Calculated properties

compound; symmetry; case; method; remark; surface energy [J m⁻²]
cubic Au₂Hg₃; P4₁32; (210)-oriented surface, same orientation, cut at a different position; r²SCAN; perhaps lowered by a distortion; 0.2
rhombohedral CsW₃Br₃Cl₄; R3; (101̄4)-oriented surface; r²SCAN; perhaps lowered by a distortion; 0.1
tetragonal SrAc₂O₄; I4̄2d; (100)-oriented surface; r²SCAN; -; 0.8
tetragonal Cs₂PdI₂Cl₄; I4/mmm; (213)-oriented surface; r2SCAN+rVV10; -; 0.2
tetragonal LiAgAl₂Te₄; I4̄; (110)-oriented surface; r2SCAN+rVV10; -; 0.5
orthorhombic LaThGe₂MoN₇; Cmm2; (021)-oriented surface; r²SCAN; -; 1.3
rhombohedral Ti₃NbB₃O₁₃; R3; (022̄1)-oriented surface; r²SCAN; -; 0.7
rhombohedral Cs₂LiAs₇; R3m; (213̄1)-oriented surface; r2SCAN+rVV10; perhaps lowered by a distortion; 0.2